DFT results

DFT-r2SCAN predicts that the (20-21) surface plane of LuFe6Sn6 (P6/mmm, #191) has a specific surface energy of 1.13 J/m2.
DFT-r2SCAN gives the (010) surface plane of VO2 (C2, #5) a specific surface energy of 0.83 J/m2.